| Compound | System | Theory | Remark | Result |
|---|---|---|---|---|
| a free-standing (100) film of 6 cation layers cut from polar orthorhombic (Pca21) Hf0.5Zr0.5O2 | polar axis c, Hf and Zr in alternate planes, at +1.5% biaxial strain, bare | r2SCAN+rVV10 | not checked against measurements; it may have no barrier to the lower form; only metastable | layer-averaged cation Bader charge (cation layer 1, numbered from the positive face of the polarisation) 2.60 e; layer-averaged cation Bader charge (cation layer 2, numbered from the positive face of the polarisation) 2.67 e; layer-averaged cation Bader charge (cation layer 3, numbered from the positive face of the polarisation) 2.67 e; layer-averaged cation Bader charge (cation layer 4, numbered from the positive face of the polarisation) 2.67 e; layer-averaged cation Bader charge (cation layer 5, numbered from the positive face of the polarisation) 2.67 e; layer-averaged cation Bader charge (cation layer 6, numbered from the positive face of the polarisation) 2.60 e |
| a free-standing (001) film of 6 cation layers cut from monoclinic (P21/c) ZrO2 | with 1 H2O taken up on each face per 27 Å² cell | r2SCAN+rVV10 | not checked against measurements | average Bader charge per cation in cation layer 1 from each surface, both sides averaged 2.65 e; average Bader charge per cation in cation layer 2 from each surface, both sides averaged 2.67 e; average Bader charge per cation in cation layer 3 from each surface, both sides averaged 2.67 e |